Simulation summary

According to AM05, Pb3Ge8Si3 [Cm] (remark: doubtful: it includes the strain energy of another functional's geometry) has a formation enthalpy of 0.19 eV/atom.
At the GGA-PBEsol level, TaAl [R-3m] shows a density of states within about 0.2 eV of the Fermi energy of 0.639 states/eV per atom and an average Fermi velocity of 4.734 10⁵ m/s.